B2GP-PLYP-D3(BJ)//ωB97X-D3(BJ) run on gas-phase electron-impact dissociative ionization e + WO₂(OH)₂ → WO(OH)₂⁺ + O + 2e (remark: not checked against measurements) finished: thermochemical threshold at 0 K = 14.97 eV
ωB97M-V//ωB97X-D3(BJ) run on the gas-phase dissociative electron attachment e⁻ + Mo(EtCp) → Mo + EtCp⁻ (remark: not checked against measurements) finished: thermochemical threshold at 0 K = 0.59 eV
r2SCAN-D4//ωB97X-D3(BJ) run on the gas-phase dissociative ionization e⁻ + Sc(vinyl)Cl2 → ScCl2 + C2H3⁺ + 2 e⁻ (remark: not checked against measurements) finished: thermochemical threshold at 0 K = 12.21 eV
B2GP-PLYP-D3(BJ)//ωB97X-D3(BJ) run on the gas-phase ion-pair formation e⁻ + InMe2(NH2) → InMe(NH2)⁺ + CH3⁻ + e⁻ (remark: not checked against measurements) finished: thermochemical threshold at 0 K = 8.92 eV
r2SCAN-D4//ωB97X-D3(BJ) run on electron-attachment-induced fragmentation of vapor-phase IrH(CO)₃ into Ir(CO)₃⁻ and neutral H (remark: not checked against measurements) finished: thermochemical threshold at 0 K = 0.53 eV
PBE0-D3(BJ)//ωB97X-D3(BJ) run on gas-phase dissociative electron attachment e⁻ + StBu → tBu + S⁻, parent molecule: tert-butanethiyl radical (remark: not checked against measurements) finished: thermochemical threshold at 0 K = 0.82 eV
PBE0-D3(BJ)//ωB97X-D3(BJ) run on the gas-phase dissociative ionization e⁻ + AlH(OH)2 → AlH(OH)⁺ + OH + 2 e⁻ (remark: not checked against measurements) finished: thermochemical threshold at 0 K = 12.49 eV
PBE0-D3(BJ)//ωB97X-D3(BJ) run on gas-phase dissociative electron attachment e⁻ + Hf(SiH3)(OMe)3 → Hf(SiH3)(OMe)2⁻ + OCH3 (remark: not checked against measurements) finished: thermochemical threshold at 0 K = 4.74 eV
CCSD(T)//ωB97X-D3(BJ) run on gas-phase dissociative electron attachment e⁻ + SiMe(vinyl) → SiMe + C2H3⁻ (remark: not checked against measurements) finished: thermochemical threshold at 0 K = 2.97 eV
ωB97M-V//ωB97X-D3(BJ) run on gas-phase dissociative electron attachment e⁻ + dmbd → CH3C(CH2)C(CH2)2⁻ + H, parent molecule: 2,3-dimethyl-1,3-butadiene (remark: not checked against measurements) finished: thermochemical threshold at 0 K = 3.18 eV
r2SCAN-D4//ωB97X-D3(BJ) run on the gas-phase ion-pair formation e⁻ + EtPO3H2 → CH3CH2PO2OH⁺ (rearranged) + H⁻ + e⁻, parent molecule: ethylphosphonic acid (remark: not checked against measurements) finished: thermochemical threshold at 0 K = 11.42 eV
PBE0-D3(BJ)//ωB97X-D3(BJ) run on reaction HfF₄(OH₂)(g) + e⁻ → HfF₃(OH₂)(g) + F⁻(g) (remark: not checked against measurements) finished: thermochemical threshold at 0 K = 3.60 eV